First-principles data

[DFT-r2SCAN] amorphous In-Ga-O with In:Ga = 1:5, O atom (bonded to 3 Ga; 3.00 Å from the defect) at an O vacancy holding one H (charge -1; as H on metal; the missing O was bonded to 1 In and 2 Ga; nearest metals Ga at 1.8 Å, In at 2.1 Å, Ga at 2.1 Å, Ga at 3.4 Å and Ga at 3.6 Å) (remark: such values missed their lab check; a learned potential made the glass; metals trap two of the electrons, and in HSE06 such forms are almost never as stable as charge +1): C_Q (e²qQ/h) of ¹⁷O = 4.54 MHz, asymmetry parameter η of the electric field gradient tensor = 0.49
[r2SCAN on HSE06 geometries] m-zirconia, Y_Zr–Si_Zr, charge 0, spin 1/2, about C1 symmetry, nucleus: Y with 7 O at 2.14 to 2.39 Å, part of the defect, 4.01 Å from the atom with the most spin (remark: a lower, rearranged state exists; the isotropic part lacks core polarization): ⁸⁹Y isotropic hyperfine coupling constant = 0.25 MHz, A_dip(⁸⁹Y) (A∥ = A_iso + 2A_dip) = -0.03 MHz
[B3LYP-D4/C-PCM] second intermediate in Si–Ge bond cleavage of Si(GeH3)(OH)F-GeH3 (SiGe cluster model) by HF in water, 3 further explicit waters, etchant at 1 mol/L, associative path; at this point: with the bond broken and a new group on the center: Si–Ge distance to the leaving group = 4.352 Å
[r2SCAN+rVV10] (101) surface of α-cristobalite SiO2 with 4.9 Q³ silanols/nm², band of the Si-O stretch of OH bonded to Si (mixed with the motion of the slab's own bonds; bend of OH bonded to Si; the higher in wavenumber of 2 such; 3 modes per cell) at the reacting site before the step O-SiMe3* + [AlMe2(OiPr)]2 → O-Al2Me3(OiPr)2* + SiMe4 (earlier: SiMe3(NMe2) binds at O-H and loses NMe2 as HNMe2), cell area 1.6 nm² (remark: such values missed their lab check in r2SCAN+rVV10): intensity-weighted average harmonic wavenumber = 961 1/cm, ω_harm (D in place of H) = 935 1/cm
[LDA on PBEsol geometries] dizirconium silicide [I4/mcm], random distribution of Zr on the Si sublattice, 6.2 defects per 100 lattice sites, i.e. 19% of the Si sublattice: DOS at EF = 0.70 states/(eV atom)
[LAK on r2SCAN geometries] amorphous InGaZnO_x (In/Ga/Zn molar ratio 2/1/3), Zn atom (bonded to 4 O and 1 H; to 4 O without the defect; 1.96 Å from the defect) at an O vacancy holding one H (charge -1; as H on metal; the missing O was bonded to 2 In, 1 Ga and 1 Zn; nearest metals In at 1.8 Å, In at 2.2 Å, Ga at 2.4 Å, Zn at 2.8 Å and Zn at 3.4 Å) (remark: such values missed their lab check; a learned potential made the glass; it may ionize in a larger cell; metals trap two of the electrons, and in HSE06 such forms are almost never as stable as charge +1; includes a lasting rearrangement of the glass): nuclear quadrupole coupling constant C_Q of ⁶⁷Zn = -30.2 MHz
[rev-vdW-DF2] the reaction NiO(tmeda)* → Ni(tmeda)* + O* on Ni(111), tmeda: tetramethylethylenediamine (remark: the saddle has no imaginary mode on a rigid slab): dTS(Ni-O), breaking bond = 2.33 Å, net charge on the adsorbate at the saddle point (Bader partitioning) = -0.26 e, ZPE(TS) − ZPE(reactant state) = -0.03 eV
[HSE06 on r2SCAN geometries] amorphous InGaZnO_x (In/Ga/Zn molar ratio 5/1/3), O atom (bonded to 1 In, 1 Ga and 1 Zn; 2.64 Å from the defect) at an O vacancy holding one H (charge -1; as H on metal; the missing O was bonded to 4 In; nearest metals In at 1.7 Å, In at 1.8 Å, In at 2.2 Å, In at 2.4 Å and Zn at 3.2 Å) (remark: such values missed their lab check; a learned potential made the glass; it may ionize in a larger cell; metals trap two of the electrons, and in HSE06 such forms are almost never as stable as charge +1; the sign means little, as η is near 1): C_Q (e²qQ/h) of ¹⁷O = -4.63 MHz